formula  space group  case  functional  average transverse strain [%]
rhombohedral tungsten disulfide  -  +2.4% uniaxial deformation along [1$\bar{1}$00]  rev-vdW-DF2  -0.529
Mn$_{3}$LiS$_{4}$F$_{2}$  P$\bar{3}$m1  +2% uniaxial deformation along [11$\bar{2}$0]  r²SCAN+rVV10  -0.680
w-boron nitride  P6$_{3}$mc  -1.2% uniaxial deformation along [1$\bar{1}$00]  r2SCAN  0.113
Cu2InAlS4  I-42m  -4.5% uniaxial strain along [001]  HSE06  1.656
TiW$_{2}$Si$_{2}$C$_{5}$  R3m  +1% uniaxial deformation along [0001]  r2SCAN  -0.245
AlSb (aluminum antimonide)  P4$_{2}$/mnm  -1.5% uniaxial deformation along [110]  r2SCAN  0.460
InMn  P6/mmm  -1% uniaxial deformation along [11$\bar{2}$0]  r2SCAN  0.204
IrCsTe$_{2}$  R$\bar{3}$m  +2.25% uniaxial deformation along [0001]  r2SCAN  -0.400
TeO3  R-3c  +2% uniaxial strain along [0001]  r2SCAN  -0.850
β-copper(I) tetraiodomercurate(II)  I$\bar{4}$2m  +3% uniaxial deformation along [001]  HSE06  -0.912
AlB2-type hafnium diboride  P6/mmm  +1.5% uniaxial deformation along [11$\bar{2}$0]  r2SCAN  -0.222
wurtzite InP  P63mc  +1.5% uniaxial strain along [1-100]  r2SCAN  -0.394
Al$_{3}$RhS$_{6}$  R$\bar{3}$  +1.6% uniaxial deformation along [0001]  r2SCAN  -0.337
B$_{2}$AsSb  P$\bar{4}$m2  -0.75% uniaxial deformation along [001]  r2SCAN  0.164
Al$_{3}$InN$_{4}$  P3m1  +2% uniaxial deformation along [0001]  r2SCAN  -0.417
Sn$_{3}$HfO$_{8}$  P$\bar{4}$m2  -0.5% uniaxial deformation along [001]  r2SCAN  0.158
TiIrGe  P-6m2  +0.75% uniaxial strain along [0001]  r2SCAN  -0.098
infinite-layer CuCaO$_{2}$  -  -1.5% uniaxial deformation along [110]  r2SCAN  0.330
Mg$_{4}$Hg$_{2}$SeTe$_{5}$  P3m1  -1.6% uniaxial deformation along [11$\bar{2}$0]  r2SCAN  0.533
Hf4ZrS9Te  P3m1  -1.5% uniaxial strain along [11-20]  r²SCAN+D3(BJ)  0.263
AlInN$_{2}$  P3m1  +0.5% uniaxial deformation along [0001]  PBEsol  -0.128
Al$_{5}$W  R32  +2.4% uniaxial deformation along [1$\bar{1}$00]  r2SCAN  -0.527
BeSrSbH  P3m1  -1.5% uniaxial deformation along [0001]  HSE06  0.238
Pt$_{2}$Zr$_{2}$Se$_{7}$Te  P3m1  +0.5% uniaxial deformation along [1$\bar{1}$00]  r²SCAN+D3(BJ)  -0.190